Calculated properties

| crystal | symmetry | theory | result |
|---|---|---|---|
| Ba2La2MgTi3O12 | R-3m | r2SCAN | electron density of states mass 4.1 m_e; effective density of conduction states at 300 K 2.1e+20 per cm³; distance to the next conduction band 0.00 eV; hole mass 1.9 m_e; hole density of states mass 2.5 m_e; effective density of valence states at 300 K 9.9e+19 per cm³ |
| KReF8 | P4/nmm | r2SCAN | electron density of states mass 19 m_e; effective density of conduction states at 300 K 2.1e+21 per cm³; distance to the next conduction band 0.00 eV; hole mass 17 m_e; hole density of states mass 14 m_e; effective density of valence states at 300 K 1.4e+21 per cm³ |
| AgF6IrNa | P-31c, no. 163 | r2SCAN | electron density of states mass 8.0 m_e; effective density of conduction states at 300 K 5.7e+20 per cm³; distance to the next conduction band of its spin 0.00 eV; distance to the conduction bottom of the other spin 2.33 eV; hole mass 2.6 m_e; hole density of states mass 1.8 m_e |
| C8H20BNaO4 | P21212 | r2SCAN+rVV10 | electron density of states mass 2.1 m_e; effective density of conduction states at 300 K 7.4e+19 per cm³; distance to the next conduction band 0.14 eV; hole mass 24 m_e; hole density of states mass 16 m_e; effective density of valence states at 300 K 1.6e+21 per cm³ |
| C13SbN2H11Br2 | Cm | r2SCAN+rVV10 | electron density of states mass 6.2 m_e; effective density of conduction states at 300 K 3.9e+20 per cm³; distance to the next conduction band 0.17 eV; hole mass 7.3 m_e; hole density of states mass 6.3 m_e; effective density of valence states at 300 K 4e+20 per cm³ |
| LiO2 | Pbca, no. 61 | r2SCAN | electron density of states mass 9.2 m_e; effective density of conduction states at 300 K 7e+20 per cm³; distance to the next conduction band 0.00 eV; hole mass 3.0 m_e; hole density of states mass 2.7 m_e; effective density of valence states at 300 K 1.1e+20 per cm³ |
| F6NaRuTl | P312, no. 149 | r2SCAN | electron density of states mass 6.0 m_e; effective density of conduction states at 300 K 3.7e+20 per cm³; distance to the next conduction band of its spin 0.01 eV; distance to the conduction bottom of the other spin 1.66 eV; hole mass 13 m_e; hole density of states mass 8.8 m_e |
| BaF5La | P4/mmm, no. 123 | r2SCAN | electron density of states mass 21 m_e; effective density of conduction states at 300 K 2.4e+21 per cm³; distance to the next conduction band 0.08 eV; hole mass 11 m_e; hole density of states mass 10 m_e; effective density of valence states at 300 K 8.5e+20 per cm³ |
| CaF6MgNi | P-31c, no. 163 | r2SCAN+U | electron density of states mass 31 m_e; effective density of conduction states at 300 K 4.4e+21 per cm³; distance to the next conduction band of its spin 0.00 eV; distance to the conduction bottom of the other spin 0.81 eV; hole mass 43 m_e; hole density of states mass 29 m_e |
| F6Fr2RbY | Fm-3m, no. 225 | r2SCAN | electron density of states mass 0.43 m_e; effective density of conduction states at 300 K 7e+18 per cm³; distance to the next conduction band 1.70 eV; hole mass 8.0 m_e; hole density of states mass 39 m_e; effective density of valence states at 300 K 6.1e+21 per cm³ |
| KMn(HSO4)(SO4)·2H2O | P1, no. 1 | r2SCAN+U | electron density of states mass 0.33 m_e; effective density of conduction states at 300 K 4.8e+18 per cm³; distance to the next conduction band of its spin 2.22 eV; distance to the conduction bottom of the other spin 0.23 eV; hole mass 14 m_e; hole density of states mass 9.6 m_e |
| BaLaAuO3 | Cmcm | r2SCAN | electron density of states mass 3.0 m_e; effective density of conduction states at 300 K 1.3e+20 per cm³; distance to the next conduction band 0.42 eV; hole mass 2.3 m_e; hole density of states mass 6.4 m_e; effective density of valence states at 300 K 4e+20 per cm³ |
| Ba2RuO5 | I4mm | r2SCAN | electron density of states mass 18 m_e; effective density of conduction states at 300 K 1.9e+21 per cm³; distance to the next conduction band 0.00 eV; hole mass 3.5 m_e; hole density of states mass 3.2 m_e; effective density of valence states at 300 K 1.4e+20 per cm³ |
| CuF6LiRh | C2/c, no. 15 | r2SCAN | electron density of states mass 27 m_e; effective density of conduction states at 300 K 3.6e+21 per cm³; distance to the next conduction band of its spin 1.45 eV; hole mass 9.7 m_e; hole density of states mass 7.7 m_e; effective density of valence states at 300 K 5.4e+20 per cm³ |
| CoMn4O8 | R-3m, no. 166 | r2SCAN+U | electron density of states mass 2.1 m_e; effective density of conduction states at 300 K 7.9e+19 per cm³; distance to the next conduction band of its spin 0.13 eV; distance to the conduction bottom of the other spin 0.51 eV; hole mass 1.8 m_e; hole density of states mass 2.9 m_e |
| H3InO3 | R-3, no. 148 | r2SCAN | electron density of states mass 0.36 m_e; effective density of conduction states at 300 K 5.5e+18 per cm³; distance to the next conduction band 4.15 eV; hole mass 2.5 m_e; hole density of states mass 4.9 m_e; effective density of valence states at 300 K 2.7e+20 per cm³ |
| Ac3Ga2O9Rh | P-3m1, no. 164 | r2SCAN | electron density of states mass 1.4 m_e; effective density of conduction states at 300 K 4.3e+19 per cm³; distance to the next conduction band 1.10 eV; hole mass 4.1 m_e; hole density of states mass 12 m_e; effective density of valence states at 300 K 1e+21 per cm³ |
| Bi3F6N | Pbcm, no. 57 | r2SCAN | electron density of states mass 1.0 m_e; effective density of conduction states at 300 K 2.6e+19 per cm³; distance to the next conduction band 0.00 eV; hole mass 1.1 m_e; hole density of states mass 5.5 m_e; effective density of valence states at 300 K 3.2e+20 per cm³ |
| sarrabusite (Cl4CuO12Pb5Se4) | - | r2SCAN | electron density of states mass 11 m_e; effective density of conduction states at 300 K 8.8e+20 per cm³; distance to the next conduction band of its spin 0.00 eV; hole mass 16 m_e; hole density of states mass 9.3 m_e; effective density of valence states at 300 K 7.1e+20 per cm³ |
| In2S6Zn3 | P3m1, no. 156 | r2SCAN+rVV10 | electron density of states mass 0.18 m_e; effective density of conduction states at 300 K 1.9e+18 per cm³; distance to the next conduction band 0.66 eV; hole mass 0.91 m_e; hole density of states mass 2.0 m_e; effective density of valence states at 300 K 7e+19 per cm³ |
| ZnSiAsP | I212121 | r2SCAN | electron density of states mass 0.67 m_e; effective density of conduction states at 300 K 1.4e+19 per cm³; distance to the next conduction band 0.29 eV; hole mass 0.42 m_e; hole density of states mass 0.56 m_e; effective density of valence states at 300 K 1.1e+19 per cm³ |
| BiCl6KSr | P-31c, no. 163 | r2SCAN+rVV10 | electron density of states mass 3.9 m_e; effective density of conduction states at 300 K 1.9e+20 per cm³; distance to the next conduction band 0.00 eV; hole mass 34 m_e; hole density of states mass 22 m_e; effective density of valence states at 300 K 2.6e+21 per cm³ |
| KYF4 | P31 | r2SCAN | electron density of states mass 0.59 m_e; effective density of conduction states at 300 K 1.1e+19 per cm³; distance to the next conduction band 0.80 eV; hole density of states mass 24 m_e; effective density of valence states at 300 K 2.9e+21 per cm³; distance to the next valence band 0.00 eV |
| Cs2MgPu2S6 | C2/m, no. 12 | r2SCAN+rVV10 | electron density of states mass 15 m_e; effective density of conduction states at 300 K 1.4e+21 per cm³; distance to the next conduction band of its spin 0.00 eV; distance to the conduction bottom of the other spin 1.24 eV; hole mass 3.5 m_e; hole density of states mass 2.5 m_e |